| Formula | Symmetry | System | Theory | Remark | Result |
|---|---|---|---|---|---|
| Hf$_{5}$RuRh$_{4}$ | P4/mmm, no. 123 | - | r2SCAN meta-GGA | - | average volume per atom 17.1 Å³/atom |
| Hf$_{2}$Cu$_{3}$Ga | Fmmm, no. 69 | neutral hafnium-on-copper antisite (site 2 of 2), 36-atom cell, from the pure elements | PET-OMat-S (machine-learned potential) | - | E$_{f}$ 0.63 eV |
| HgZn2SeTe2 | P1 | neutral Hg interstitial, 24-atom cell, from the pure elements | DFT-LDA | - | E$_{f}$ 1.80 eV |
| L12 NbRh$_{3}$ | - | (311) face, 7.0 Å film | DFT (PBEsol) | - | vacuum work function 4.40 eV |
| Ba$_{2}$SrPd$_{9}$ | C2/m, no. 12 | neutral strontium self-interstitial, 36-atom cell, from the pure elements | r2SCAN meta-GGA | - | E$_{f}$ 1.15 eV |
| Lu2BiO2 | - | (101) film, about 7 Å thick (on the ordered crystal's own axes) | DFT (PBEsol) | doubtful | vacuum work function 2.90 eV |
| Ni4Cu2Ag2InSn3 | Imm2 | - | MACE-MPA-0 (machine-learned potential) | - | formation energy from the elements -0.02 eV/atom |
| Pd2Au2Ag3 | C2/m | (001) surface, 12.5 Å film | HISS | - | near-Fermi-level density of states (DOS, window half-width ≈ 0.2 eV) 0.200 states/eV per atom |
| Ca2B2SiO7 | P-421m | (100) surface, 10.6 Å film | HSEsol | - | VBM depth below vacuum 7.15 eV |
| KCuS | Pnma, no. 62 | - | HSE06 hybrid DFT | - | lattice parameter a 10.76 Å; lattice parameter b 5.371 Å; c-axis length 6.295 Å |
| Nb$_{2}$MoCu | P4/mmm, no. 123 | neutral molybdenum-on-niobium antisite, 32-atom cell | r²SCAN+D3(BJ)-ATM | - | near-Fermi-level density of states (DOS, window half-width ≈ 0.4 eV) 0.719 states/eV per atom |
| Mg2SSe | I-42d | I substituting for S, 6.25% I | r2SCAN meta-GGA | - | lattice parameter a 5.830 Å; c-axis length 11.65 Å; average distance from the impurity site to the 4 nearest atoms 2.884 Å; per-atom volume change ΔV/V$_{0}$ 1.368 % |
| ThFe4P12 | Im-3 | neutral Li interstitial, 34-atom cell, from the pure elements | SevenNet-l3i5 (machine-learned potential) | - | E$_{f}$ 0.67 eV |
| Ba$_{4}$Fe$_{3}$PbO$_{12}$ | Im$\bar{3}$m, no. 229 | - | PBEsol+DMFT | - | largest long-lived d-shell local moment in the paramagnetic state 3.806 μB; largest instantaneous d-shell magnetic moment 3.959 μB |
| CaYAgS$_{3}$ | P2$_{1}$/m, no. 11 | (100) face, 21.9 Å film | HSE06 hybrid DFT | - | conduction band minimum below the vacuum level 4.35 eV |
| Ag$_{5}$Cu$_{3}$ | R3m, no. 160 | - | PET-OMat-S (machine-learned potential) | - | average volume per atom 15.7 Å³/atom |